DFT results

With rev-vdW-DF2, we obtain for SiCl$_{2}$I(ads) → SiCl$_{2}$(ads) + I(ads) on NiSi(010) (Ni/Si termination, b < a < c) a length of the breaking Si-I bond in the transition state of 3.18 Å, a TS imaginary mode frequency with a frozen slab (absolute value) of 40 1/cm, a Q$_{ads}$^TS (Bader, net) of -0.29 e and a zero-point energy contribution to the forward activation barrier of -0.02 eV.

With rev-vdW-DF2, we obtain for the reaction SiHI2* → SiHI* + I* on Co/Si-terminated CoSi2(110) a length of the breaking Si-I bond in the transition state of 2.75 Å, a TS imaginary mode frequency with a frozen slab (absolute value) of 5 1/cm, a Q$_{ads}$^TS (Bader, net) of -0.05 e and a zero-point energy contribution to the forward activation barrier of -0.01 eV.